With harmonic transition-state theory on optB88-vdW//rev-vdW-DF2, we obtain for the surface dissociation step Al(CH3)3Cl* + * → Al(CH3)3* + Cl* on Al/Co-terminated CoAl(110) (remark: the same calculation in rev-vdW-DF2 missed its lab check on barriers; the barrier may be too low, as DFT didn't follow the whole path) a log10 k_fwd (s⁻¹) at 200 °C of 11.7, a log10 k_fwd (s⁻¹) at 300 °C of 11.9, a log10 k_fwd (s⁻¹) at 400 °C of 12.1 and a log10 of the reverse rate constant in s⁻¹ at 300 °C, per site at unit coverages of 9.4. With r2SCAN+rVV10 + spin-orbit coupling, we obtain for an adatom of Y on free-standing monolayer 1T-SnS2 (remark: depends on the cell's size; such values missed their lab check) a (-1/0) defect level above the top of the valence band of 2.66 eV, a (-1/0) defect level below the bottom of the conduction band of -0.70 eV and a charge-state transition energy E(0/-1) on the absolute vacuum scale of -4.45 eV. Calculations on 3R-stacked bilayer MoS2 (AbA BcB) (stacking listed bottom to top, anions in uppercase, symmetric dual-gate doping, electronic temperature 300 K, fixed atomic positions) with rev-vdW-DF2 (remark: not checked against measurements) yield a carrier fraction in layer 1 (counted from the bottom) at 3×10¹³ cm⁻² hole doping of 0.47, a carrier fraction in layer 2 (counted from the bottom) at 3×10¹³ cm⁻² hole doping of 0.53, a carrier fraction in layer 1 (counted from the bottom) at 1×10¹³ cm⁻² hole doping of 0.47, a carrier fraction in layer 2 (counted from the bottom) at 1×10¹³ cm⁻² hole doping of 0.53, a carrier fraction in layer 1 (counted from the bottom) at 0.3×10¹³ cm⁻² hole doping of 0.46 and a carrier fraction in layer 2 (counted from the bottom) at 0.3×10¹³ cm⁻² hole doping of 0.54. Calculations on a 4-layer stack of WSi2N4 in AbBcBbA BcCaCcB AbBcBbA BcCaCcB stacking (stacking listed bottom to top, anions in uppercase) with HSE06 on r2SCAN+rVV10 geometries (remark: not checked against measurements) yield a V_2 − V_1 (mean electrostatic potential at each layer's atoms, layers numbered from the bottom) of 127.7 mV, a V_3 − V_2 (mean electrostatic potential at each layer's atoms, layers numbered from the bottom) of -123.4 mV and a V_4 − V_3 (mean electrostatic potential at each layer's atoms, layers numbered from the bottom) of 120.1 mV.